DFT (LDA) run on Pd12InPb3 in Im-3m, no. 229 finished: energy of mixing from Pd3In and Pd3Pb in the Pm-3m structure = 2.267 meV/atom
DFT (PBEsol) run on Pd12In3Pb in Im-3m, no. 229 (remark: doubtful: it includes the strain energy of another functional's geometry) finished: energy of mixing from Pd3In and Pd3Pb in the Pm-3m structure = 2.800 meV/atom